DFT results

Within r2SCAN+SOC, a neutral vacant titanium site (Va_{Ti}) (site 3 of 5) in trigonal WTi₅C₄Si₂ (P3m1) (48-atom supercell, referenced to the pure elements) (remark: doubtful: it includes the strain energy of another functional's geometry) is found to have a formation energy of 5.7 eV.
Within HSE06, a neutral yttrium-on-indium antisite (Y_{In}) in hexagonal LaY₂In₆ (P6/mmm) (27-atom supercell, referenced to the pure elements) (remark: doubtful: it includes the strain energy of another functional's geometry) is found to have a formation energy of 0.6 eV.
A neutral vacant palladium site (Va_{Pd}) (site 3 of 3) in tetragonal La₂ScPd₄Si₃ (P4̄m2) (30-atom supercell, referenced to the pure elements) was studied in PBEsol, where its formation energy equals 2.2 eV.
Within PET-MAD-S 1.6 (machine-learned potential), a neutral vacant molybdenum site (Va_{Mo}) in rhombohedral TaVMoC₂ (R3m) (35-atom supercell, referenced to the pure elements) is found to have a formation energy of 3.3 eV.